{"formula": "Zn/Si co-doped zinc-blende AlN (4.17% Zn and 4.17% Si, as fractions of cation sites)", "case": "0 GPa, Al44Zn2Si2N48 quasirandom supercell, single configuration", "xc": "r2SCAN+rVV10", "remark": "not checked against measurements", "lattice parameter a [Å]": 4.365}
{"formula": "Dy-substituted GaN in the rocksalt structure (Dy cation-site fraction 16.7%)", "case": "0 GPa, Ga40Dy8N48 quasirandom supercell, single configuration", "xc": "r2SCAN+rVV10", "remark": "not checked against measurements", "lattice parameter a [Å]": 4.433}